First-principles data

- amorphous SnO2, one Kr atom, at one cell's bottleneck, in a ring of 5 Sn and 5 O atoms, centred 1.64 Å from the nearest atom of the undisturbed glass, closest contact Kr to O 2.59 Å: rev-vdW-DF2 on r²SCAN+rVV10 geometries (remark: not checked against measurements; a learned potential made the glass; bonds of the glass change) bottleneck energy of the easiest permeation path through the glass, relative to the permeant in vacuum 4.85 eV, activation energy for diffusion, from the most stable site to the top of the easiest path through the glass 3.17 eV
- amorphous InGaZnO4, one Kr atom, at one cell's bottleneck, in a ring of 3 In, 3 Zn and 6 O atoms, centred 2.04 Å from the nearest atom of the undisturbed glass, closest contact Kr to O 2.64 Å: rev-vdW-DF2 on r²SCAN+rVV10 geometries (remark: not checked against measurements; a learned potential made the glass; bonds of the glass change; a lower path may be missing) bottleneck energy of the easiest permeation path through the glass, relative to the permeant in vacuum 4.98 eV, activation energy for diffusion, from the most stable site to the top of the easiest path through the glass 3.06 eV
- a-Ta3N5, one H2 molecule, at one cell's bottleneck, in a ring of 4 Ta and 4 N atoms, centred 1.98 Å from the nearest atom of the undisturbed glass, closest contact H to N 1.89 Å: rev-vdW-DF2 on r²SCAN+rVV10 geometries (remark: not checked against measurements; a learned potential made the glass; for the intact gas, which may also react with the glass) bottleneck energy of the easiest permeation path through the glass, relative to the permeant in vacuum 2.03 eV, activation energy for diffusion, from the most stable site to the top of the easiest path through the glass 1.88 eV
- amorphous As2Se3, one HF molecule, at one cell's bottleneck, centred 2.54 Å from the nearest atom of the undisturbed glass, closest contact H to Se 2.44 Å: r²SCAN on r²SCAN+rVV10 geometries (remark: not checked against measurements; a learned potential made the glass) bottleneck energy of the easiest permeation path through the glass, relative to the permeant in vacuum 0.20 eV, activation energy for diffusion, from the most stable site to the top of the easiest path through the glass 0.63 eV
- a-Al2SiO5, one Ne atom, at one cell's bottleneck, in a ring of 2 Al, 3 Si and 5 O atoms, centred 1.62 Å from the nearest atom of the undisturbed glass, closest contact Ne to O 2.20 Å: r²SCAN+rVV10 (remark: not checked against measurements; a learned potential made the glass) bottleneck energy of the easiest permeation path through the glass, relative to the permeant in vacuum 1.63 eV, activation energy for diffusion, from the most stable site to the top of the easiest path through the glass 1.62 eV, ZPVE contribution to the permeation energy barrier 0.04 eV
- a-TiSi2O6, one triplet O2 molecule, at one cell's bottleneck, in a ring of 1 Ti, 7 Si and 8 O atoms, centred 1.69 Å from the nearest atom of the undisturbed glass, closest contact O to O 2.51 Å: rev-vdW-DF2 on r²SCAN+rVV10 geometries (remark: not checked against measurements; a learned potential made the glass; the search can miss sites where the gas takes an electron or reacts) bottleneck energy of the easiest permeation path through the glass, relative to the permeant in vacuum 0.83 eV, activation energy for diffusion, from the most stable site to the top of the easiest path through the glass 1.14 eV
- amorphous GeSe, one Ar atom, at one cell's bottleneck, in a ring of 10 Ge and 6 Se atoms, centred 2.32 Å from the nearest atom of the undisturbed glass, closest contact Ar to Se 2.97 Å: PBE0-D3(BJ) on r²SCAN+rVV10 geometries (remark: not checked against measurements; a learned potential made the glass; the top is approximate, as no saddle converged) bottleneck energy of the easiest permeation path through the glass, relative to the permeant in vacuum 1.03 eV, activation energy for diffusion, from the most stable site to the top of the easiest path through the glass 1.26 eV
- hydrogenated amorphous silicon nitride (a-SiN:H, 20 at.% H, Si44N62H26 supercell), one N2 molecule, at one cell's bottleneck, in a ring of 10 Si and 10 N atoms, centred 1.68 Å from the nearest atom of the undisturbed glass, closest contact N to H 2.06 Å: PBE0-D3(BJ) on r²SCAN+rVV10 geometries (remark: not checked against measurements; the glass is a bond-switching model; for the intact gas, which may also react with the glass) bottleneck energy of the easiest permeation path through the glass, relative to the permeant in vacuum 1.09 eV, activation energy for diffusion, from the most stable site to the top of the easiest path through the glass 1.49 eV
- a-Hf2Si2O5N2, one H2 molecule, at one cell's bottleneck, in a ring of 3 Hf, 2 Si, 2 N and 3 O atoms, centred 1.61 Å from the nearest atom of the undisturbed glass, closest contact H to O 1.75 Å: r²SCAN+rVV10 (remark: not checked against measurements; a learned potential made the glass) bottleneck energy of the easiest permeation path through the glass, relative to the permeant in vacuum 1.01 eV, activation energy for diffusion, from the most stable site to the top of the easiest path through the glass 1.13 eV, ZPVE contribution to the permeation energy barrier 0.15 eV
- amorphous Al2O3, one triplet O2 molecule, at one cell's bottleneck, centred 1.63 Å from the nearest atom of the undisturbed glass, closest contact O to Al 2.02 Å: r²SCAN on r²SCAN+rVV10 geometries (remark: not checked against measurements; a learned potential made the glass; bonds of the glass change; the search can miss sites where the gas takes an electron or reacts; for the intact gas, which may also react with the glass; what the saddle joins is unconfirmed; the gas is partly an ion, which semilocal DFT favours; some of the gas's spin passes to the glass; the barrier is only a lower bound for its path; a lower path may be missing; the top is approximate, as no saddle converged) bottleneck energy of the easiest permeation path through the glass, relative to the permeant in vacuum 4.64 eV, activation energy for diffusion, from the most stable site to the top of the easiest path through the glass 3.94 eV
- a-HfAl2O5, one Kr atom, at one cell's bottleneck, in a ring of 1 Al, 4 Hf and 5 O atoms, centred 1.61 Å from the nearest atom of the undisturbed glass, closest contact Kr to Al 2.43 Å: PBE0-D3(BJ) on r²SCAN+rVV10 geometries (remark: not checked against measurements; a learned potential made the glass; bonds of the glass change; a lower path may be missing) bottleneck energy of the easiest permeation path through the glass, relative to the permeant in vacuum 7.54 eV, activation energy for diffusion, from the most stable site to the top of the easiest path through the glass 5.90 eV
- normal-density SiO2 continuous random network generated by bond switching, one NO molecule, at one cell's bottleneck, in a ring of 7 Si and 7 O atoms, centred 2.33 Å from the nearest atom of the undisturbed glass, closest contact N to O 2.56 Å: r²SCAN+rVV10 (remark: not checked against measurements; the glass is a bond-switching model; the search can miss sites where the gas takes an electron or reacts) bottleneck energy of the easiest permeation path through the glass, relative to the permeant in vacuum 0.37 eV, activation energy for diffusion, from the most stable site to the top of the easiest path through the glass 0.73 eV, ZPVE contribution to the permeation energy barrier 0.05 eV
- amorphous MgSiO3, one H2O molecule, at one cell's bottleneck, in a ring of 2 Mg, 5 Si and 7 O atoms, centred 1.75 Å from the nearest atom of the undisturbed glass, closest contact H to O 1.85 Å: PBE0-D3(BJ) on r²SCAN+rVV10 geometries (remark: not checked against measurements; a learned potential made the glass; for the intact gas, which may also react with the glass; one of the path's saddles is unconfirmed, so the barrier may be too low; a lower path may be missing) bottleneck energy of the easiest permeation path through the glass, relative to the permeant in vacuum 1.27 eV, activation energy for diffusion, from the most stable site to the top of the easiest path through the glass 2.08 eV
- amorphous SiO_x (x = 1.75) in a supercell of composition Si40O70, one He atom, at one cell's bottleneck, in a ring of 10 Si and 9 O atoms, centred 2.19 Å from the nearest atom of the undisturbed glass, closest contact He to O 2.36 Å: PBE0-D3(BJ) on r²SCAN+rVV10 geometries (remark: not checked against measurements; the glass is a bond-switching model) bottleneck energy of the easiest permeation path through the glass, relative to the permeant in vacuum 0.24 eV, activation energy for diffusion, from the most stable site to the top of the easiest path through the glass 0.31 eV
- a-LaAlO3, one N2 molecule, at one cell's bottleneck, in a ring of 2 Al, 2 La and 4 O atoms, centred 1.66 Å from the nearest atom of the undisturbed glass, closest contact N to O 2.46 Å: PBE0-D3(BJ) on r²SCAN+rVV10 geometries (remark: not checked against measurements; a learned potential made the glass; bonds of the glass change; a lower path may be missing) bottleneck energy of the easiest permeation path through the glass, relative to the permeant in vacuum 3.46 eV, activation energy for diffusion, from the most stable site to the top of the easiest path through the glass 2.36 eV
- a-GeSe2, one Kr atom, at the bottleneck of one simulation cell, centered 2 Å from the nearest atom of the unperturbed glass, shortest guest–host contact Kr···Se 3.25 Å: r²SCAN on r²SCAN+rVV10 geometries (remark: not checked against measurements; a learned potential made the glass; one of the path's saddles is unconfirmed, so the barrier may be too low) bottleneck energy of the easiest permeation path through the glass, relative to the permeant in vacuum 1.19 eV, activation energy for diffusion, from the most stable site to the top of the easiest path through the glass 1.09 eV